Calculated properties

Ti2SnO5 [Pmmn] | r2SCAN | volumetric mass density: 4.76 g/cm3 | energy above the convex hull of competing phases: 127 meV atom⁻¹ | cohesive energy (E<sub>coh</sub>): 6.07 eV per atom
Ti<sub>3</sub>B<sub>4</sub> (titanium boride) [Immm] | PBEsol | volumetric mass density: 4.66 g/cm3 | energy above the convex hull of competing phases: -3 meV atom⁻¹ | density of states at the Fermi level: 0.32 per eV per atom; vs experimental value: density 4.558 g/cm³ (X-ray density)
Mg<sub>8</sub>Al<sub>15</sub>OsO<sub>32</sub> (magnesium aluminum osmium oxide) [R-3m] | r2SCAN | volumetric mass density: 4.03 g/cm3 | energy above the convex hull of competing phases: 34 meV atom⁻¹ | cohesive energy (E<sub>coh</sub>): 6.09 eV per atom
GdSbI<sub>6</sub> [C2] | r2SCAN+rVV10 | volumetric mass density: 5.08 g/cm3 | energy above the convex hull of competing phases: 4 meV atom⁻¹ | cohesive energy (E<sub>coh</sub>): 2.95 eV per atom
HfZr<sub>23</sub>N<sub>12</sub> (hafnium zirconium nitride) [Pmm2] | r2SCAN | volumetric mass density: 7.00 g/cm3 | energy above the convex hull of competing phases: 1 meV atom⁻¹ | cohesive energy (E<sub>coh</sub>): 6.79 eV per atom | density of states at the Fermi level: 0.43 per eV per atom
LiInO<sub>2</sub> (lithium indium oxide) [R-3m] | r2SCAN+rVV10 | volumetric mass density: 5.92 g/cm3 | energy above the convex hull of competing phases: 17 meV atom⁻¹ | cohesive energy (E<sub>coh</sub>): 4.46 eV per atom
CuAlP<sub>2</sub>Se<sub>6</sub> [P312] | r2SCAN+rVV10 | volumetric mass density: 4.64 g/cm3 | energy above the convex hull of competing phases: 9 meV atom⁻¹ | cohesive energy (E<sub>coh</sub>): 3.47 eV per atom
Ce<sub>2</sub>NiAl<sub>4</sub>Ge<sub>2</sub> (cerium nickel aluminum germanide) [I4/mmm] | r2SCAN | volumetric mass density: 5.61 g/cm3 | energy above the convex hull of competing phases: 11 meV atom⁻¹ | cohesive energy (E<sub>coh</sub>): 4.52 eV per atom | density of states at the Fermi level: 0.42 per eV per atom
ZnIn2S4 [R3m] | r2SCAN+rVV10 | volumetric mass density: 4.42 g/cm3 | energy above the convex hull of competing phases: 78 meV atom⁻¹ | cohesive energy (E<sub>coh</sub>): 3.51 eV per atom; vs experimental value: ZnIn2S4 ((III)a layered polytype, R3m): density 4.42 g/cm³
CaAcHg2 [Fm-3m] | r2SCAN | volumetric mass density: 9.25 g/cm3 | energy above the convex hull of competing phases: -38 meV atom⁻¹ | cohesive energy (E<sub>coh</sub>): 2.25 eV per atom | density of states at the Fermi level: 0.68 per eV per atom
DyS<sub>2</sub> (dysprosium disulfide) [P4/nmm] | r2SCAN | volumetric mass density: 6.38 g/cm3 | energy above the convex hull of competing phases: 83 meV atom⁻¹ | density of states at the Fermi level: 0.13 per eV per atom; vs experimental value: DyS2 (tetragonal): density 6.48 g/cm³
Lu2MnS4 [Fd-3m] | r2SCAN | volumetric mass density: 5.44 g/cm3 | energy above the convex hull of competing phases: -5 meV atom⁻¹ | cohesive energy (E<sub>coh</sub>): 5.35 eV per atom; vs experimental value: density 5.44 g/cm³ (spinel)
tetragonal SmCu2Ge2 [I4/mmm, #139] | r2SCAN | volumetric mass density: 8.22 g/cm3 | energy above the convex hull of competing phases: -84 meV atom⁻¹ | density of states at the Fermi level: 0.24 per eV per atom
VPt intermetallic [P4/mmm] | r2SCAN | volumetric mass density: 14.38 g/cm3 | energy above the convex hull of competing phases: 41 meV atom⁻¹ | cohesive energy (E<sub>coh</sub>): 5.81 eV per atom | density of states at the Fermi level: 0.64 per eV per atom
LaIr2O6 [P-31m] | r2SCAN | volumetric mass density: 8.38 g/cm3 | energy above the convex hull of competing phases: 56 meV atom⁻¹ | cohesive energy (E<sub>coh</sub>): 5.57 eV per atom
triclinic Mg2MnWO6 [P-1, #2] | r2SCAN+U | volumetric mass density: 5.65 g/cm3 | energy above the convex hull of competing phases: 36 meV atom⁻¹